Calculated properties

Ba2La2CuO6 (I4/mmm) by vdW-DF-C09 (remark: doubtful) => density of states within about 0.4 eV of the Fermi level 0.099 states/eV per atom